DFT results

Compound; Symmetry; Case; Method; Remark; Result
zinc blende Al0.67Sc0.33N with Ti on 2.08% of the cation sites and C on 2.08% of the anion sites; -; stress-free, one quasi-random Al31Sc16TiCN47 cell; LDA; not checked against measurements; unit-cell parameter a 4.503 Å
amorphous RuO2 film on Ru(0001) bearing 3.8 OH/nm² (model of the native oxide on Ru); -; "reaction HfCl4 → HfCl3* + Cl* at a full inhibitor layer of acetic acid (bound by AcOH + OH* → C2H3O2* + H2O; 3.8 per nm²), less one molecule per cell,, in-plane cell area 1.57 nm², pressure of the gas 10 Pa"; transition-state theory on rev-vdW-DF2//r²SCAN+rVV10; "not checked against measurements; its electronic state is in doubt; one patch of a glass that a learned potential made; the reference layer relaxed to a lower form; with estimated vibrations"; log10 of the rate constant from the adsorbed state in s⁻¹ at 250 °C 8.8
dissociative ionization of gaseous AlH2(NH2) to AlH2⁺ + NH2 + 2e⁻ by electron impact; -; -; PBE0-D3(BJ)//ωB97X-D3(BJ); not checked against measurements; thermochemical threshold at 0 K 11.67 eV
N-for-O substitution in amorphous Ga-Zn oxide with 1 Ga to every 2 Zn; -; at an O site with original bond lengths of 1.86 and 1.87 Å (Ga–O) and 2.00 Å (Zn–O); HSE06 (relaxed in HSE06); "a learned potential made the glass; not checked against measurements, and a related check on crystals missed; one site in one model"; "incorporation energy of ½N2 into the O vacancy (initial charge 0, final charge -1, Fermi energy at the CBM, negative if exothermic) -0.52 eV; incorporation energy of ½N2 into the O vacancy (initial charge +2, final charge -1, Fermi energy at the CBM, negative if exothermic) -1.26 eV"
monoclinic hafnium oxide; P21/c; substitutional vanadium impurity at the Hf site, M_tot = 1 μ_B at q = 0, M_tot = 2 μ_B at q = -1; HSE06; "the host also self-traps holes; from an extrapolated curve; such barriers missed their lab check, and real ones can be far lower"; classical hole trapping barrier from configuration-coordinate potential energy curves, defect charge -1 before capture 0.64 eV
wurtzite AlN; P63mc; interstitial O, charge -1, spin 1/2, about Cs symmetry, nucleus: Al with 4 N at 1.91 to 1.96 Å and 1 O at 1.95 Å, 1.91 Å from the atom with the most spin, mean of 2 alike; DD-PBE0 on HSE06 geometries; this charge is never the stable one; "aluminum-27 nuclear quadrupole coupling eQV_zz/h -5.46 MHz; net spin within the atom's Voronoi cell -0.002 electrons"
Mo2N; I41/amd; free-standing 0.64 nm thick (100) film, 3 atomic layers, 300 K, current along [010]; PBEsol + non-self-consistent spin-orbit coupling on rescaled r²SCAN geometries; not checked against measurements; "ballistic conductance per unit width for a Fermi level shift of -0.2 eV 5.08 G₀/nm; ballistic conductance per unit width for a Fermi level shift of -0.1 eV 5.36 G₀/nm; ballistic conductance per unit width for a Fermi level shift of +0.1 eV 3.89 G₀/nm; ballistic conductance per unit width for a Fermi level shift of +0.2 eV 5.57 G₀/nm"
4H-silicon carbide; -; O–O defect pair (O_C–O_i), 4H polytype, charge +2, Cs symmetry, local vibrational mode: the highest of 2, an asymmetric C-O-Si stretch; r2SCAN; -; "harmonic wavenumber ν̃ 1153 1/cm; harmonic mode frequency ω (¹⁸O/¹⁸O defect instead of ¹⁶O/¹⁶O) 1108 1/cm"
a-In-Ga-Zn-O (In:Ga:Zn = 4:2:3) containing an H_i defect; -; structure 4, 168 atoms per cell, E_F = E_C, μ = ½E(H2); HSE06 (relaxed in HSE06); "a learned potential made the glass; not checked against measurements; includes a lasting rearrangement of the glass"; formation energy of the charge -1 defect at its most stable site as an OH group with two electrons trapped alongside 0.02 eV
orthorhombic Mg2Pb (magnesium plumbide); Pnma; geometry optimized at the r²SCAN level, axis convention b < a < c; LAK; -; "resistivity–mean free path product for transport along a, constant-λ approximation 24.5 ×10⁻¹⁶ Ω m²; b-axis ρ₀λ figure of merit in the constant-mean-free-path approximation 21.7 ×10⁻¹⁶ Ω m²; (ρ₀λ)_c, constant mean free path 30.9 ×10⁻¹⁶ Ω m²; ρ×λ figure of merit (constant mean free path, from the isotropic average of the conductivity tensor) 25.2 ×10⁻¹⁶ Ω m²"
amorphous SiO2 with 4.1 OH per nm²; -; "(1,3-cyclohexadiene)(p-cymene)ruthenium adsorbed on a full inhibitor layer of acetic acid (bound by AcOH + OH* → C2H3O2* + H2O; 3.4 per nm²), less one molecule per cell,, 1.45 nm² cell"; transition-state theory on optB88-vdW//r²SCAN+rVV10; "not checked against measurements; one patch of a glass that a learned potential made; the slab has a lower form; with estimated vibrations"; "Arrhenius activation energy E_a,des for desorption of the intact molecule, T = 250 °C 1.09 eV; log10 of the first-order rate constant for molecular desorption in s⁻¹ at 150 °C 5.9; log10 of the first-order rate constant for molecular desorption in s⁻¹ at 250 °C 8.4; log10 of the first-order rate constant for molecular desorption in s⁻¹ at 350 °C 10.1"
adsorbate-free Mo (110) facet; -; "Sn atom (in C4H12N2Sn; bonded to 2 N, and to 4 Mo of the surface) of reacted Sn(NMe2)4 (split into C4H12N2Sn (on Mo) and 2 × C2H6N (on Mo)), surface coverage 0.89 nm⁻²"; RPBE ΔSCF on r²SCAN+rVV10 geometries; "its lab check passed, but had no case like this; its calibration, in a metal, may not carry over; other products may be lower"; tin 3d5/2 electron binding energy below the Fermi level after calibration against a single experimental peak 485.14 eV